## Al4HfMgTiZn (No. 25)
r²SCAN results
formation enthalpy: -0.36 eV per atom

## InMoNb5Sn (No. 25)
r²SCAN results
magnetic moment: 0.00 μB/atom

## ZnSb2 (P41212)
HSE06 results
calculated band gap: 1.35 eV

## O3RaSi (No. 2)
r²SCAN results
formation enthalpy: -3.14 eV per atom

## MgAgAs-type AuLuSn
HSE06 results
calculated direct band gap: 1.35 eV

## MnPt3O8 (P2/m)
HSE06 results
calculated band gap: 2.14 eV

## Ba4CaNb2O12Ti (No. 166), gap: G0W0, wavelength: 193, period: 100, width: 30, height: 150
r2SCAN with the gap of G₀W₀@r2SCAN, with independent particles results
film RI at 193 nm: 2.56
film extinction coefficient at 193 nm: 1.03

## OsSc6Te2 (No. 189)
r2SCAN+rVV10 results
compression modulus: 77 GPa

## Ag4Ba4K2Li2Po3Te9 (No. 25)
r²SCAN results
magnetic moment: 0.00 μB/atom

## CoAsO4 (Cmmm)
r²SCAN results
compression modulus: 260 GPa

## ScTe4 (No. 124)
Eliashberg theory (on r2SCAN's linear response, with PBEsol's spin-orbit correction) results
λ_ep⟨(ħω)²⟩ in r²SCAN, including any correction for spin–orbit coupling: 104 meV²
logarithmic moment ω_log of the Eliashberg spectral function at the r2SCAN level, after any spin-orbit correction: 9.7 meV

## WMoO6 (P21/c)
r2SCAN+U results
mean atomic volume: 13.3 Å³ per atom